Simulation summary

Q: What does r²SCAN give for the barium bismuth oxide Ba8Bi4O17 (P1)?
A: The rigidity modulus is 32.5 GPa, the Young's modulus E is 85.7 GPa, the negative ratio of transverse to axial strain is 0.32, the density is 6.91 g/cm3, the incompressibility K is 76.4 GPa and the universal anisotropy index A^U is 0.30.

Q: What does r²SCAN give for the Mg-Sn compound Mg4Sn5 (I4/mmm)?
A: The bare plasma frequency ω_pl is 6.98 eV, the v_F,rms is 10.1 ×10⁵ m/s, the figure of merit ρ_0λ is 10.9 ×10⁻¹⁶ Ω m², the min. plasma freq. is 6.64 eV, the maximum plasma energy ħω_p is 7.63 eV and the figure of merit ρλ along the optimal transport axis is 9.67 ×10⁻¹⁶ Ω m².

Task: estimate the HSE result for ordered Mg0.5Zn0.5Mn2S4 (C2/m).
Answer: calculated VBM–CBM gap 0.4 eV

Q: What does r²SCAN give for Co3CdN (Pm-3m)?
A: The wavelength of the reflectance dip is 470 nm and the reflectivity at the bottom of the spectral dip is 33 %.

Q: What does r²SCAN+rVV10 give for CrGeSe3 (P21/m)?
A: The rigidity modulus is 22.8 GPa, the Young's modulus E is 57.6 GPa, the negative ratio of transverse to axial strain is 0.26, the density is 5.52 g/cm3, the incompressibility K is 33.0 GPa and the universal anisotropy index A^U is 4.9.

Q: What does r²SCAN give for La2Ir2Cu (C2/c)?
A: The volume per atom is 22 Å3/atom.

Task: estimate the r²SCAN+rVV10 result for LiPuH2Cl8 (P-1).
Answer: m*_h,a 3.4 mₑ

Q: What does r²SCAN give for the Ca-Pd-Ag compound Ca4Pd3Ag (P4/mmm)?
A: The L* (CIELAB colour) is 87, the CIELAB a* is 2, the colour coordinate b* is 17 and the C* (CIELAB color) is 18.

Q: What does r²SCAN+rVV10 give for SbBr11 (P-1)?
A: The electric field gradient V_zz at Sb is 10.9 ×10²¹ V/m², the η_Q(Sb) is 0.19, the Sb quadrupolar coupling constant C_Q (absolute value) is 144 MHz and the highest nuclear quadrupole resonance frequency of antimony is 42.8 MHz.

Q: What does r²SCAN give for ordered Pt3Ga0.5Al0.5 (P4/mmm)?
A: The mean net atomic charge of Pt from Bader analysis is -0.53 e, the mean net atomic charge of Ga from Bader analysis is 0.97 e and the mean net atomic charge of Al from Bader analysis is 2.20 e.

Q: What does r²SCAN+U+rVV10 give for the bismuth manganese bromide BiMnBr5 (C2/c)?
A: The hull distance is 99 meV/atom, the density is 4.49 g/cm3 and the formation energy with SOC is -0.852 eV/atom.

Q: What does r²SCAN+rVV10 give for the Ga-Bi compound GaBi (P21/m)?
A: The stiffness coefficient c44 is 0.6 GPa, the stiffness coefficient c55 is 8.5 GPa, the stiffness coefficient c66 is 1.7 GPa, the stiffness coefficient c15 is 0.0 GPa, the stiffness coefficient c25 is 0.1 GPa and the stiffness coefficient c35 is 0.1 GPa.

Task: estimate the r²SCAN result for the rubidium lithium gadolinium fluoride Rb2LiGdF6 (Fm-3m).
Answer: N_v at 300 K 2.4e+21 per cm³, energy separation to the next valence band of the same spin 0.00 eV and ΔE to VB top of opposite spin 0.72 eV

Task: estimate the r²SCAN result for TiAuZn2 (F-43m).
Answer: imaginary dielectric function ε_2 (interband only) at 3 eV 10 and imaginary dielectric function ε_2 (interband only) at 5 eV 15

Task: estimate the r²SCAN+rVV10 result for C6H4Br2ClN (P21/c).
Answer: mean net atomic charge of C from Bader analysis 0.09 e, mean net atomic charge of H from Bader analysis 0.27 e, mean net atomic charge of N from Bader analysis -1.23 e, mean net atomic charge of Br from Bader analysis -0.07 e and mean net atomic charge of Cl from Bader analysis -0.26 e

Task: estimate the r²SCAN result for NbH (Cccm).
Answer: stiffness coefficient c11 255 GPa, stiffness coefficient c12 126 GPa, stiffness coefficient c13 119 GPa, stiffness coefficient c22 291 GPa, stiffness coefficient c23 194 GPa and stiffness coefficient c33 301 GPa

Q: What does r²SCAN+rVV10 give for BaAg2RuBr8 (P-1)?
A: The valence-band density-of-states effective mass is 3.9 mₑ, the N_v at 300 K is 1.9e+20 per cm³ and the energy separation to the next valence band of the same spin is 0.01 eV.

Q: What does r²SCAN give for HoV6Sn6 (P6/mmm)?
A: The σ_abs/V for a small spherical nanoparticle in water at λ = 400–700 nm is 14 μm²/μm³ and the σ_abs/V for a small spherical nanoparticle in water at λ = 700–1350 nm is 5.6 μm²/μm³.

Task: estimate the r²SCAN result for the Y-Rh-Sn compound Y3Rh4Sn (R-3m).
Answer: net spin moment 0.1 μ_B/atom

Q: What does r²SCAN give for the scandium iron germanide Sc3Fe2Ge3 (Cmcm)?
A: The formation energy per atom is -0.6 eV/atom.

Task: estimate the r²SCAN result for the barium manganese zirconium sulfide Ba2MnZrS6 (P21/c).
Answer: partial DOS of Ba 5d states at E_F per eV and Ba atom 0.023, partial DOS of Mn 3d states at E_F per eV and Mn atom 0.053, partial DOS of Zr 4d states at E_F per eV and Zr atom 0.025 and partial DOS of S 3p states at E_F per eV and S atom 0.15

Task: estimate the r²SCAN result for the lanthanum iron platinum arsenide La2FePt3As4 (P-4m2).
Answer: net spin moment 0.0 μ_B/atom

Q: What does r²SCAN give for the copper mercury indium sulfide CuHg2InS4 (Pmn21)?
A: The stiffness coefficient c44 is 16.7 GPa, the stiffness coefficient c55 is 16.7 GPa and the stiffness coefficient c66 is 18.1 GPa.

Q: What does r²SCAN give for the nickel indium silicide Ni2InSi (P63/mmc)?
A: The formation energy per atom is -0.3 eV/atom.

Task: estimate the r²SCAN result for the Pd-Pt-Ga compound Pd2Pt8Ga (C2/m).
Answer: electric field gradient V_zz at Pd 1.55 ×10²¹ V/m², η_Q(Pd) 0.26, Pd quadrupolar coupling constant C_Q (absolute value) 24.7 MHz, highest nuclear quadrupole resonance frequency of palladium 7.32 MHz, electric field gradient V_zz at Ga -2.21 ×10²¹ V/m² and η_Q(Ga) 0.32

Q: What does r²SCAN give for the Nb-Ru compound Nb3Ru5 (Cmmm)?
A: The L* (CIELAB colour) is 83, the CIELAB a* is -2, the colour coordinate b* is -1 and the C* (CIELAB color) is 2.

Task: estimate the r²SCAN result for CsInGe (P4/nmm).
Answer: Ge 4s electron count per atom (filled states) 1.5, occupied Ge 4s band center relative to the Fermi level -7.54 eV, Ge 4p electron count per atom (filled states) 3.2 and occupied Ge 4p band center relative to the Fermi level -1.93 eV

Q: What does r²SCAN give for the sodium platinum boride Na3Pt9B5 (Cmcm)?
A: The bare plasma frequency ω_pl is 2.60 eV, the v_F,rms is 5.62 ×10⁵ m/s, the figure of merit ρ_0λ is 45.7 ×10⁻¹⁶ Ω m², the min. plasma freq. is 1.94 eV, the maximum plasma energy ħω_p is 3.45 eV and the figure of merit ρλ along the optimal transport axis is 31.3 ×10⁻¹⁶ Ω m².

Task: estimate the r²SCAN shifted to the HSE06 gap result for Rb2KTiOF5 (I4mm).
Answer: real part of the refractive index at 589 nm with the electric field perpendicular to c 1.49 and refractive index at 589 nm for light polarized along c 1.61

Task: estimate the r²SCAN result for Ca2Au3In6 (P-62m).
Answer: stiffness coefficient c11 96.5 GPa, stiffness coefficient c12 51.0 GPa, stiffness coefficient c13 45.6 GPa, stiffness coefficient c33 83.5 GPa and stiffness coefficient c44 14.8 GPa

Task: estimate the r²SCAN result for the yttrium platinum germanide YPt2Ge2 (P4/nmm).
Answer: reflectance (λ = 450 nm) 40 %, reflectance (λ = 550 nm) 44 %, reflectance (λ = 633 nm) 56 % and reflectance (λ = 650 nm) 56 %

Task: estimate the r²SCAN result for the La-Ag-In compound LaAgIn2 (I4/mmm).
Answer: bare plasma frequency ω_pl 4.08 eV, v_F,rms 6.43 ×10⁵ m/s, figure of merit ρ_0λ 20.1 ×10⁻¹⁶ Ω m², min. plasma freq. 3.26 eV, maximum plasma energy ħω_p 4.44 eV and figure of merit ρλ along the optimal transport axis 17.4 ×10⁻¹⁶ Ω m²